Simulation summary

thortveitite-type In2Ge2O7 (C2/m) by GGA-PBE => computed VBM–CBM gap 1.7 eV [experimental value: band gap 4.43 eV]